According to revTPSS, orthorhombic Pd2Sc7Te2 (Imm2) has a formation energy of -0.8 eV atom⁻¹. According to DFT-r2SCAN, tetragonal ThNCl(001) (P4/nmm) has a surface energy γ of 0.2 J/m2. According to AMSET without the carriers' screening of phonons (r²SCAN's bands fitted to HSE06's, with spin-orbit coupling), half-Heusler AlLiSi has a fraction of electron scattering due to polar phonons in the pure crystal at 600 K of 78 %, an n-type power factor anisotropy at 600 K (AMSET, best-axis peak over worst-axis value at the same doping) of 1.0, an AMSET power factor at 600 K and optimal electron doping along the most favourable axis of 41.4 μW/(cm K²), a σ (AMSET, n_e = 10¹⁹ cm⁻³, T = 600 K) of 257 S/cm and an AMSET-calculated mobility at 600 K for an electron concentration of 10¹⁹ cm⁻³ of 160 cm2/V·s. According to DFT-r2SCAN, orthorhombic Fe3ZrGe2 (Pmmn) has a cell volume per atom of 15 A^3/atom. At the r²SCAN+rVV10 level, monoclinic Sn2Cd2Sb3As (C2) shows a crystallographic density D_x of 5.73 g/cm^3, an energy above the convex hull of competing phases of 9 meV atom⁻¹ and a cohesive energy (E_coh) of 2.71 eV atom⁻¹. At the DFT-r2SCAN level, tetragonal W4Ta5(301) (I4/mmm) shows an electron work function of 4.8 eV. At the r²SCAN+U level, triclinic Ti2Cr2LaCa3O12 (P1) (remark: the crystal is unstable) shows an exothermicity of the reaction with ice of 1.38 eV per molecule. According to r²SCAN, harmonic, orthorhombic Ga2Ca2S5 (Pbca) has a softest optical mode frequency at the Γ point (r2SCAN, negative for an unstable mode) of 36 cm^-1, an ω_max(Γ) (r2SCAN, no LO-TO splitting) of 397 cm^-1, a lowest cell-doubling phonon frequency (r2SCAN, negative if imaginary) of 29 cm^-1, a most negative vibrational frequency with the r2SCAN meta-GGA (0 if all frequencies are real) of 0 cm^-1, an ω_max (r2SCAN) of 407 cm^-1 and a ⟨ω_ph⟩ (r2SCAN) of 208 cm^-1. At the AMSET without the carriers' screening of phonons (r²SCAN's bands fitted to HSE06's, with spin-orbit coupling) level, tetragonal Mg5SeS4 (I4/mmm) shows a fraction of electron scattering due to polar phonons in the pure crystal at 600 K of 99 %, an n-type power factor anisotropy at 600 K (AMSET, best-axis peak over worst-axis value at the same doping) of 1.8, an AMSET power factor at 600 K and optimal electron doping along the most favourable axis of 7.0 μW/(cm K²), a σ (AMSET, n_e = 10¹⁹ cm⁻³, T = 600 K) of 30 S/cm and an AMSET-calculated mobility at 600 K for an electron concentration of 10¹⁹ cm⁻³ of 19 cm2/V·s. At the HSE06, of the electrons alone, at long wavelengths level, tetragonal SnZnAg2S4 (I-42m) shows a birefringence Δn of 0.066 and a refr. index of 2.436. According to Eliashberg theory (on r²SCAN's linear response, with PBEsol's spin-orbit correction), orthorhombic SnTi3O (Cmcm) has a r2SCAN electronic specific heat coefficient γ, including any spin-orbit correction of 15.05 mJ/(mol K²), a superconducting transition temperature from anisotropic Eliashberg theory in r2SCAN, including any correction for spin-orbit coupling of 8.7 K, a λ_ep of 0.83, a superconducting transition temperature from isotropic Eliashberg theory of 7.6 K, a relative spread of the superconducting gap over the Fermi surface (r2SCAN, with any SOC correction) of 89 % and a clean-limit London penetration depth (r2SCAN, with any spin-orbit correction) of 83 nm. According to phonons alone in PBEsol, at 300 K, LiPd (P-6m2) has an electron mean free path at 300 K of 32.0 nm. At the DFT-r2SCAN level, monoclinic ScLiGe2O6 (P21/c) shows a cell volume per atom of 12 A^3/atom. At the DFT-r2SCAN level, tetragonal Ta2Ba3O7 (I4/mmm) shows a formation energy of -3.1 eV atom⁻¹. At the r²SCAN+rVV10 level, LaInS3 (Pnma) shows a cell volume per atom of 22 A^3/atom. According to DFT-r2SCAN, triclinic Sn2La2O7(010) (P-1) has a valence band maximum below the vacuum level of 5.6 eV. At the DFT-r2SCAN level, monoclinic Nb2Se3 (P21/m) shows a compression modulus of 71 GPa. At the r²SCAN+U level, o-MnLiO2 shows a shear modulus G of 76 GPa and a modulus of elasticity of 187 GPa. According to Boltzmann equation in r²SCAN, cubic ZnMg3Se4 (P-43m) has a r2SCAN BTE coherent share of κ_lat at 300 K of 1.00 %, a ratio of maximum to minimum directional lattice thermal conductivity at 300 K from the Boltzmann transport equation with the r2SCAN functional of 1.00, a lattice contribution to the thermal conductivity along the least conducting axis at 300 K, calculated by solving the BTE with the r²SCAN functional of 16.26 W/mK, an average phonon broadening relative to mode frequency at 300 K from the BTE with the r2SCAN functional of 0.74 % and a lattice thermal conductivity (κ_xx + κ_yy + κ_zz)/3 at 300 K in r2SCAN of 16.3 W/mK. According to G0W0 from r²SCAN, monoclinic SnMgNa2Te4 (C2) has a computed G0W0 band gap to which the spectrum is shifted of 2.20 eV and a computed G0W0 band gap of 2.20 eV. At the DFT-r2SCAN level, cubic AuLiTe (F-43m) shows a crystallographic density D_x of 8.22 g/cm^3, an energy above the convex hull of competing phases of 15 meV atom⁻¹, a cohesive energy (E_coh) of 3.03 eV atom⁻¹ and an electronic density of states at the Fermi level N(E_F) of 0.01 per eV per atom. At the DFT-r2SCAN level, orthorhombic Ta2TiC3 (Immm) shows a shear modulus G of 230 GPa and a modulus of elasticity of 556 GPa. According to DFT-r2SCAN, hexagonal Cd4ThBa (P6/mmm) has a ρ(300 K) of 58 μΩ·cm. According to DFT-r2SCAN, orthorhombic In4RhCa(211) (Pmma) has an electron work function of 4.0 eV. According to DFT-r2SCAN, monoclinic Ti6Na2O13 (C2/m) has a lattice thermal conductivity κ_a at 300 K from r2SCAN BTE calculations of 1.26 W/mK, a r2SCAN lattice thermal conductivity κ_L in the b direction at 300 K from the phonon Boltzmann equation of 2.54 W/mK, a c-axis lattice thermal conductivity at 300 K from the Boltzmann transport equation with r2SCAN of 2.27 W/mK, a Λ_50 at 300 K (phonon BTE, r2SCAN) of 1.4 nm, an average LTC at 300 K excluding isotope scattering, from r2SCAN Boltzmann transport calculations of 2.04 W/mK and a four-phonon contribution to the total scattering rate of heat-carrying phonons at 300 K (BTE, r2SCAN) of 18.0 %. At the r²SCAN+rVV10 level, orthorhombic AlLa3O6 (Cmc21) shows a compression modulus of 130 GPa. According to r²SCAN with the gap of HSE06, with independent particles, La3InTe6 (Pnnm) (gap: HSE06, wavelength: 1550, height: 310) has a largest principal refractive index at 1550 nm of 3.57. At the DFT-r2SCAN level, h-W2N3 shows a hyperbolic window width ΔE of 0.00 eV, a chroma of 8, a lightness in CIE L*a*b* colour space of 64.3, an a* (redness/greenness) of 4, a b* of -7 and a lowest plasma energy ħω_p over all polarisations of 1.45 eV. According to DFT-r2SCAN, orthorhombic AlLa3Ge3 (Imm2) has a formation energy of -0.9 eV atom⁻¹. At the the bands' velocities (r²SCAN, with PBEsol's spin-orbit correction) level, tetragonal SnPd5Y (P4/mmm) shows a plasma frequency ω_p (r²SCAN, with any spin-orbit correction) of 4.00 eV. At the r²SCAN+D4 level, monoclinic TiTeS (P21/m) shows a compression modulus of 26 GPa. At the r²SCAN+rVV10 level, cubic GaLa3O (Pm-3m) shows a hyperbolic window width ΔE of 0.00 eV, a chroma of 4, a lightness in CIE L*a*b* colour space of 82.4, an a* (redness/greenness) of 4, a b* of 0.0 and a lowest plasma energy ħω_p over all polarisations of 4.02 eV.